Simulation summary

compound, space group, system, functional, remark, energy of substitution [eV]
Ca2SnO4, Pbam, "H substituting for O (5-fold site), 1 in 32", MS2, doubtful: it includes the strain energy of another functional's geometry, 5.4
tetragonal CrFeGa2Rh4, P4/mmm, "Ir-on-Rh substitution, 1 out of 16", r²SCAN+rVV10, doubtful: it includes the strain energy of another functional's geometry, 0.3
hR6-CaSi2, -, "Na-on-Ca substitution, 1 out of 8", r²SCAN, -, 1.2
tetragonal RuSn2, I4/mcm, "Ca-on-Sn substitution, 1 out of 16", r²SCAN-L, doubtful: it includes the strain energy of another functional's geometry, -0.7
FeAl3Si2, Pbcn, "Zn substituting for Al (10-fold site), 1 in 12", r²SCAN, -, 0.4
rhombohedral GaP3Se4Y8, R-3m, "Te-on-Se substitution (site 2 of 2), 1 out of 8", PET-MAD-S 1.6 (machine-learned potential), -, 1.0
hexagonal AlC2SiTi4, P-6m2, "Ta-on-Ti substitution (site 1 of 2), 1 out of 16", MS-B86bl, doubtful: it includes the strain energy of another functional's geometry, 0.3
orthorhombic HK3OS4W, Pmn2_1, "Se-on-S substitution (site 2 of 3), 1 out of 16", MS-B86bl, doubtful: it includes the strain energy of another functional's geometry, 0.3
tetragonal Ge, P4_32_12, "substitutional Zn impurity (site 1 of 2), 1 out of 48", PET-OMat-S (machine-learned potential), -, 0.8
tetragonal LaPRh, I4_1md, "Y-on-La substitution, 1 out of 10", r²SCAN, -, 0.1
monoclinic MgO6PoSr2, C2/m, "Br-on-Po substitution, 1 out of 4", r²SCAN, -, 5.3
L1₂-ordered AgPt3, -, "Mo-on-Pt substitution, 1 out of 24", r²SCAN+D3(BJ)+SOC, doubtful: it includes the strain energy of another functional's geometry, -0.2
P4N3Cl11, R3, "C substituting for N, 1 in 6", PBEsol+D3, doubtful: it includes the strain energy of another functional's geometry, 4.1
hexagonal AlN2RuTi4, P-6m2, "Sn-on-Ru substitution, 1 out of 4", PET-OMat-S (machine-learned potential), -, 0.1
cubic BaPPd, P2_13, "B-on-P substitution, 1 out of 16", r²SCAN+D3(BJ)+SOC, doubtful: it includes the strain energy of another functional's geometry, 2.5
Cd4Zn2STe5, P1, "Ga substituting for Zn (site 1 of 2), 1 in 6", r²SCAN+SOC, doubtful: it includes the strain energy of another functional's geometry, 1.2